Calculated properties

Formula; Symmetry; System; Method; Remark; Magnetic moment [μ_B/atom]; measured
B1 iron(II) oxide; -; -; BEEF-vdW; in its own antiferromagnetic order; 0.00; -
rock-salt TmTe; Fm-3m; 4f electrons in the valence; PBEsol+U; -; 0.50; -
Cu12Sb4S13; I-43m; -; BLYP; -; 0.06; -
cubic Laves phase Zn2Hf; -; -; AM05; -; 0.16; -
AuCu3-type Pd3Y; -; -; r²SCAN+rVV10; -; 0.00; -
LiEuPSe4; Ama2; -; rev-vdW-DF2; in its own antiferromagnetic order; 0.00; -
Mo5Ge3; P63/mcm, No. 193; -; HSEsol; -; 0.24; -
infinite-layer NiLaO2; -; -; PBE+U; in its own antiferromagnetic order; 0.00; -
hexagonal nickel(II) sulfide; -; -; BEEF-vdW; in its own antiferromagnetic order; 0.00; -
CeS; Fm-3m; -; r2SCAN; in its own antiferromagnetic order; 0.00; -
trimanganese silicide; Fm-3m, No. 225; -; rVV10; in its own antiferromagnetic order; 0.00; -
hcp erbium; -; -; SCAN; 4f moments left out; 0.36; saturation moment per atom = 9.1 μB (0 K)